| crystal | case | method | remark | relative site energy versus the average O site (q = +1) [eV] |
|---|---|---|---|---|
| H_i defect in amorphous In-W-Zn oxide, cation ratio In:W:Zn = 3:1:2 | mean across O sites with 2 In in the first coordination shell | r²SCAN | a learned potential made the glass; not checked against measurements | 0.15 |